DFT results

Q: What does PET-MAD-S 1.6 (machine-learned potential) give for a (1 0 0)-oriented tetragonal TaNbN surface (space group P4/nmm, No. 129) (film 6.3 angstroms in thickness)?
A: The surface energy is 2.87 J/m2.

Q: What does DFT (PBE) give for a (0 1 0)-oriented orthorhombic ordered PtGe$_{0.5}$Si$_{0.5}$ surface (space group Pmc2$_{1}$, No. 26) (film 6.1 angstroms in thickness)?
A: The surface energy is 1.57 J/m2.

Q: What does PET-OMat-S (machine-learned potential) give for a (1 0 0)-oriented orthorhombic TiVO$_{4}$ surface (space group Cmmm, No. 65) (film 9.8 angstroms in thickness)?
A: The surface energy is 0.71 J/m2.

Task: estimate the EAM (force field) result for a (1 1 0)-oriented fct CoPt surface (film 11.3 angstroms in thickness).
Answer: surface energy 2.55 J/m2

Q: What does DFT (PBE) give for a (1 1 0)-oriented cubic LiZnN surface (space group F-43m, No. 216) (film 5.2 angstroms in thickness)?
A: The surface energy is 1.06 J/m2.

Task: estimate the DFT (PBEsol) result for a (1 0 0)-oriented monoclinic HfTiMo$_{2}$Si$_{4}$ surface (space group C2/m, No. 12) (film 18.8 angstroms in thickness).
Answer: surface energy 2.46 J/m2

Q: What does DFT (PBEsol) give for a (11-20)-oriented rhombohedral ZrRuN$_{2}$ surface (space group R-3m, No. 166) (film 4.9 angstroms in thickness)?
A: The surface energy is 3.19 J/m2.

Task: estimate the DFT (PBEsol) result for a (1 0 0)-oriented tetragonal Co$_{2}$NiSi$_{6}$ surface (space group I4/mmm, No. 139) (film 5.6 angstroms in thickness).
Answer: surface energy 1.91 J/m2

Q: What does PET-OMat-S (machine-learned potential) give for a (0 0 1)-oriented monoclinic Co$_{3}$Ni$_{2}$ surface (space group C2/m, No. 12) (film 11.6 angstroms in thickness)?
A: The surface energy is 2.63 J/m2.

Q: What does DFT (PBEsol) give for a (1 0 0)-oriented tetragonal CaGaN surface (space group P4/nmm, No. 129) (film 3.5 angstroms in thickness)?
A: The surface energy is 1.02 J/m2.

Q: What does PET-OMAD-S (machine-learned potential) give for a (11-20)-oriented rhombohedral ZrNb$_{3}$C$_{4}$ surface (space group R-3m, No. 166) (film 4.8 angstroms in thickness)?
A: The surface energy is 3.47 J/m2.

Q: What does SevenNet-l3i5 (machine-learned potential) give for a (1 0 0)-oriented monoclinic IrCo$_{4}$ surface (space group C2/m, No. 12) (film 10.9 angstroms in thickness)?
A: The surface energy is 2.49 J/m2.

Task: estimate the WC result for a (1 1 0)-oriented full-Heusler CrCo$_{2}$Al surface (film 6.0 angstroms in thickness) (remark: doubtful: it includes the strain energy of another functional's geometry).
Answer: surface energy 2.65 J/m2

Task: estimate the DFT (PBEsol) result for a (1 0 0)-oriented monoclinic Ta$_{2}$WMo$_{2}$ surface (space group C2/m, No. 12) (film 19.6 angstroms in thickness) (remark: doubtful: it includes the strain energy of another functional's geometry).
Answer: surface energy 3.41 J/m2

Task: estimate the PET-OMat-S (machine-learned potential) result for a (0 1 0)-oriented monoclinic MgCdZn$_{2}$S$_{4}$ surface (space group Cm, No. 8) (film 7.8 angstroms in thickness).
Answer: surface energy 0.36 J/m2

Q: What does MACE-MPA-0 (machine-learned potential) give for a (0 0 1)-oriented B31 NiSi surface (film 8.3 angstroms in thickness)?
A: The surface energy is 1.88 J/m2.